Calculations on the ligand transfer F* + Al(CH3)3 → CH3* + AlF(CH3)2, which hands CH3 to a top Hf atom (originally bonded to 6 F) on amorphous HfF4 (1.39 nm² cell) with r2SCAN+rVV10 (remark: one site of one small amorphous model) yield a C-Hf distance at the transition state (a bond that the reaction forms) of 2.29 Å, a Al-F distance at the transition state (a bond that the reaction forms) of 1.81 Å, a Al-C distance at the transition state (a bond that the reaction breaks) of 2.40 Å, a F-Hf distance at the transition state (a bond that the reaction breaks) of 2.09 Å and a lower bound on the transition state's imaginary frequency of 103 cm-1.